{"compound": "trigonal Ba₂Hf₃O₉Sr", "space_group": "#164", "method": "PBEsol", "CBM effective mass [m0]": 0.44}
{"compound": "MnFePtNi9", "space_group": "Amm2", "method": "PET-OMat-S (machine-learned potential)", "compression modulus [GPa]": 188}
{"compound": "Co4GeSi", "space_group": "P-6m2", "method": "MACE-MPA-0 (machine-learned potential)", "average volume per atom [Å³ per atom]": 11}
{"compound": "orthorhombic ordered SnS₀.₂₅Se₀.₅Te₀.₂₅", "space_group": "#25", "method": "MACE-MPA-0 (machine-learned potential)", "min. optical phonon freq. at Γ (imag. as negative) [1/cm]": -98.61}
{"compound": "orthorhombic iron(II) sulfate", "space_group": "#63", "system": "on the lattice of FeSeO4", "method": "r2SCAN", "total magnetic moment per atom [μB/atom]": 0.7}
{"compound": "PbWSe4", "space_group": "P2/m", "method": "LDA", "E_f [eV per atom]": -0.2}
{"compound": "Co2Ir2GeSi3", "space_group": "Pm", "method": "PBEsol", "⟨dNN⟩ (Ir site, 10-fold coordination) [Å]": 2.634}
{"compound": "rhombohedral IrNi₃", "space_group": "#166", "method": "SevenNet-0 (machine-learned potential)", "c44 [GPa]": 59.13, "VRH Poisson's ratio": 0.362, "vL (polycrystal) [km s⁻¹]": 5.251, "transverse acoustic velocity vT in polycrystalline form [km s⁻¹]": 2.443, "θD from elastic constants [K]": 356.6}
{"compound": "Mn2PBr", "space_group": "P3m1", "system": "on the lattice of Mn2PI", "method": "HSE03", "total magnetic moment per atom [μB/atom]": 0.0}
{"compound": "trigonal GaIn₂P₃", "space_group": "#156", "system": "-1% biaxial strain in the (0001) plane", "method": "MACE-MPA-0 (machine-learned potential)", "average volume per atom [Å³ per atom]": 25}
{"compound": "BiCl₄Li", "system": "two-dimensional crystal", "method": "HSE06@PBE", "computed E_gap [eV]": 3.8}
{"compound": "hexagonal ordered Ir₂Si₀.₅Ge₀.₅", "space_group": "#187", "method": "MACE-MPA-0 (machine-learned potential)", "average volume per atom [Å³ per atom]": 14}
{"compound": "monoclinic Ni₃Sb₂Sn₂", "space_group": "#8", "method": "LDA", "density of states within about 0.2 eV of the Fermi energy [states/eV per atom]": 0.401}
{"compound": "orthorhombic ordered Ge₀.₈₇₅Sn₀.₁₂₅", "space_group": "#38", "method": "PBEsol", "mass density [g/cc]": 5.341, "nearest-neighbor distance averaged over all atoms [Å]": 2.484, "unit-cell edge length a [Å]": 4.097, "b [Å]": 8.198, "lattice parameter c [Å]": 11.61, "⟨dNN⟩ (Sn site, 4-fold coordination) [Å]": 2.586}
{"compound": "cubic elemental silver", "space_group": "#225", "method": "LDA", "compression modulus [GPa]": 135, "measured": "bulk modulus 101 GPa"}
{"compound": "monoclinic CO₄Sn", "space_group": "#3", "method": "PBEsol", "⟨dNN⟩ (Sn site, 4-fold coordination) [Å]": 2.009}